Calculated properties

| compound | space group | method | result |
|---|---|---|---|
| RbAg2IrCl8 | P-1 | r2SCAN+rVV10 | nearest-neighbour bond length d(Ir–Cl) 2.32 Å; nearest-neighbour bond length d(Ag–Cl) 2.47 Å; nearest-neighbour bond length d(Rb–Cl) 3.24 Å |
| Eu2Mo3O10(SeO3)2·H2O | P21/m | r²SCAN | nearest-neighbour bond length d(H–O) 0.98 Å; nearest-neighbour bond length d(Se–O) 1.68 Å; nearest-neighbour bond length d(Mo–O) 1.72 Å; nearest-neighbour bond length d(Eu–O) 2.24 Å |
| LiGd4CuO8 | Cmmm | r²SCAN | nearest-neighbour bond length d(Cu–O) 1.85 Å; nearest-neighbour bond length d(Li–O) 2.03 Å; nearest-neighbour bond length d(Gd–O) 2.27 Å |
| MnSnO3 (manganese metastannate) | R-3c | r2SCAN+U | nearest-neighbour bond length d(Mn–O) 2.04 Å; nearest-neighbour bond length d(Sn–O) 2.06 Å |